DFT results

BaBi2O6 (space group Fddd, No. 70)
functional: MACE-MPA-0 (machine-learned potential)
lowest optical phonon at the zone centre (negative if imaginary): 42.37 cm⁻¹

LaIrAl2 (space group Cmcm, No. 63)
functional: MACE-MPA-0 (machine-learned potential)
lowest optical phonon at the zone centre (negative if imaginary): 65.41 cm⁻¹

TiCoNi2Si2 (space group P21/m, No. 11)
functional: GGA-PBEsol
lowest optical phonon at the zone centre (negative if imaginary): 127.3 cm⁻¹

FeAsO4 (space group Pmn21, No. 31)
functional: MACE-MPA-0 (machine-learned potential)
remark: not the ground state
lowest optical phonon at the zone centre (negative if imaginary): 100.2 cm⁻¹